Calculations on MoSSe bilayer sliding from AbA BcB to AbA CaC stacking, lower layer Se-Mo-S and upper layer S-Mo-Se from the bottom (in-plane lattice strained -2% along both axes, site letters run upward, cations lowercase and anions uppercase) with optB86b-vdW (remark: not checked against measurements) yield a lattice constant (fixed at the lone layer's with this strain) of 3.161 Å, a change in the electrostatic potential step (vacuum above minus below) of 132.3 mV, a switchable 2D polarization (half the magnitude of the change in the vertical dipole per area) of 0.586 pC/m, a 2D elastic constant C11 of one layer of 147.8 N/m and a 2D elastic constant C12 of one layer of 31.8 N/m.

Calculations on a bilayer of boron phosphide on WSSe (Se-W-S from the bottom) sliding from AbA Ba to AbA Cb stacking (stacking sequence read from the bottom up, capital letters denote anions, lattice-matched by strain) with rev-vdW-DF2 (remark: not checked against measurements) yield a lattice constant of 3.221 Å, a change in the electrostatic potential step (vacuum above minus below) of 158.3 mV and a switchable 2D polarization (half the magnitude of the change in the vertical dipole per area) of 0.701 pC/m.

With r2SCAN+rVV10, we obtain for an antiparallel two-layer stack whose upper CdCl2 layer glides over the lower ZrSe2 layer from AbC AcB to AbC BaC stacking order (stacking sequence read from the bottom up, capital letters denote anions, lattice-matched by strain) (remark: not checked against measurements) a lattice constant of 3.798 Å, a biaxial strain of the ZrSe2 layer of 0.19 %, a biaxial strain of the CdCl2 layer of -0.37 %, a change in the electrostatic potential step (vacuum above minus below) of -13.9 mV, a switchable 2D polarization (half the magnitude of the change in the vertical dipole per area) of 0.062 pC/m and an interlayer binding energy (in AbC AcB stacking) of 13.74 meV/Å².

With PBEsol, we obtain for α-In2Se3-type monolayer In2S2Se (S-In-S-In-Se, bottom to top) (polar starting point (bottom metal in tetrahedra, top metal in octahedra), relaxed) (remark: not checked against measurements; another form is lower than the polar one) a lattice constant of 3.921 Å, a thickness between its outer atomic planes of 6.45 Å, a height of the middle anion above the metals' mean of 0.406 Å, an out-of-plane 2D polarization (positive upward) of -11.18 pC/m and an electrostatic potential step (vacuum above minus below) of -1.262 V.

With LDA, we obtain for a bilayer of H-WSeTe (Se-W-Te from the bottom) on H-WSeTe (Te-W-Se from the bottom) sliding from AbA BaB to AbA CbC stacking (stacking sequence read from the bottom up, capital letters denote anions) (remark: not checked against measurements) a lattice constant (fixed at the lone layer's) of 3.363 Å, a sliding barrier (out of AbA BaB stacking) of 30.36 meV per unit cell, a sliding barrier per area (out of AbA BaB stacking) of 3.100 meV/Å², a sliding barrier (out of AbA CbC stacking) of 7.68 meV per unit cell and a peak interlayer shear stress (out of AbA BaB stacking) of 641 MPa.

With rev-vdW-DF2, we obtain for WSSe bilayer sliding from AbA BcB to AbA CaC stacking, lower layer Se-W-S and upper layer S-W-Se from the bottom (layers pressed together at 4 GPa, registry given from bottom to top, anions as capital letters) (remark: not checked against measurements) a lattice constant (fixed at the lone layer's) of 3.234 Å, a change in the electrostatic potential step (vacuum above minus below) of 254.7 mV, a switchable 2D polarization (half the magnitude of the change in the vertical dipole per area) of 1.128 pC/m, a 2D elastic constant C11 of one layer of 137.3 N/m and a 2D elastic constant C12 of one layer of 26.4 N/m.

With LDA, we obtain for a 4-layer stack of GaSe in AbbA BccB CbbC BccB stacking (sites lettered from the bottom, anions in capitals) (remark: not checked against measurements) a lattice constant (fixed at the lone layer's) of 3.706 Å, an electrostatic potential step (vacuum above minus below) of -30.5 mV and an out-of-plane 2D polarization (positive upward) of -0.270 pC/m.

Calculations on an α-In2Se3-type monolayer of Ga2O3 (relaxed from a polar start, fourfold metal below and sixfold above) with PBEsol (remark: not checked against measurements) yield a lattice constant of 3.042 Å, a thickness between its outer atomic planes of 4.48 Å, a height of the middle anion above the metals' mean of 0.246 Å, an out-of-plane 2D polarization (positive upward) of -22.90 pC/m and an electrostatic potential step (vacuum above minus below) of -2.587 V.

With LDA, we obtain for a bilayer of GaSe-type GaInS2 (S-Ga-In-S from the bottom) on SnSe2 sliding from AbC AbbA to AbC BccB stacking (stacking sequence read from the bottom up, capital letters denote anions, lattice-matched by strain) (remark: not checked against measurements) a lattice constant of 3.712 Å, a change in the electrostatic potential step (vacuum above minus below) of 18.5 mV, a switchable 2D polarization (half the magnitude of the change in the vertical dipole per area) of 0.082 pC/m, a sliding barrier (out of AbC AbbA stacking) of 21.53 meV per unit cell, a sliding barrier per area (out of AbC AbbA stacking) of 1.804 meV/Å² and a sliding barrier (out of AbC BccB stacking) of 14.83 meV per unit cell.